First-principles data

Formula & Case & Functional & Remark & Result \\
\hline
amorphous LaAlO3 & reaction La-O + H2 → La-H + H-O of one molecule with one La-O bond, at one 2.68 Å bond picked as typical, with the attacked La bonded to 6 O, and the leaving O to 1 Al and 3 La at angles of 92°, 100° and 141° to the bond & r²SCAN+rVV10 & a learned potential made the glass; other bonds change too; the attacked bond doesn't fully break & zero-point correction to the transition-state energy (relative to the free gas and the empty glass) 0.18 eV; zero-point correction to the reaction energy (from the free gas and the empty glass) 0.22 eV \\
fluorinated silica glass (SiOF) at 7 at.% F (simulated as Si$_{36}$F$_8$O$_{68}$) & reaction Si-O + HBr → Si-Br + H-O of one molecule with one Si-O bond, one site chosen for a low TS energy: bond length 1.62 Å, Si under attack bound to 1 F and 3 O, departing O bound to 2 Si, ∠Si–O–Si = 122° & r²SCAN+rVV10 & the glass is a bond-switching model; rough, as the saddle's unstable mode wasn't resolved; the attacked bond doesn't fully break & zero-point correction to the transition-state energy (relative to the free gas and the empty glass) 0.06 eV \\